First-principles data

amorphous In-Zn mixed oxide with a molar In-to-Zn ratio of 1:5, Zn atom (bonded to 4 O; 3.20 Å from the defect) at two interstitial H from a split H2 (charge 0; as one H on metal and a hydroxyl; the metals nearest to either H are Zn at 1.6 Å, Zn at 2.4 Å, Zn at 2.5 Å, In at 2.6 Å and In at 2.7 Å) / HSE06 on r²SCAN geometries (remark: such values missed their lab check; a learned potential made the glass; includes a lasting rearrangement of the glass) / quadrupole coupling C_Q of ⁶⁷Zn 27.9 MHz
single Mo adatom on a coherently strained Co bilayer on a substrate of Rh(111) / RPBE (remark: not checked against measurements; it's partly embedded in the top layer; functionals disagree on its spin; the added element's arrangement is assumed) / hopping diffusion barrier in the easiest direction 0.582 eV / barrier for exchange with a surface atom 0.490 eV